When a pair made of a lithium dopant on an aluminum site and a vacant nitrogen site in AlN (aluminum nitride) (charge -2, spin 1/2, about Cs symmetry, nucleus: Al with 3 N at 1.90 to 1.92 Å, with the most spin) is calculated with HSE (remark: the isotropic part lacks core polarization), the ²⁷Al Fermi contact coupling A_iso is 464 MHz and the axial part b of the aluminum-27 hyperfine interaction (A∥ = A_iso + 2b) is 24.9 MHz. We ran PBEsol on HSE06 geometries on a pair made of a hafnium dopant on an aluminum site and a magnesium dopant on an aluminum site in α-alumina (charge +1, spin 1/2, about C1 symmetry, nucleus: Al with 6 O at 1.85 to 1.96 Å, 1.94 Å from the atom with the most spin) (remark: the isotropic part lacks core polarization) and found that its ²⁷Al Fermi contact coupling A_iso is -10.7 MHz and its axial part b of the aluminum-27 hyperfine interaction (A∥ = A_iso + 2b) is 0.56 MHz.